First-principles data

When Al2Fe3Mg (P-3m1) is calculated with DFT (r2SCAN), the E_f is -0.03 eV/atom. We ran DFT (r2SCAN) on W2ZnBaTe6 (P1) and found that its E_f is -0.51 eV/atom. When Ni3MgP2 (C2/m) is calculated with DFT (r2SCAN), the E_f is -0.61 eV/atom. We ran DFT (r2SCAN) on CuHo2O4 (Cmce) and found that its E_f is -3.03 eV/atom.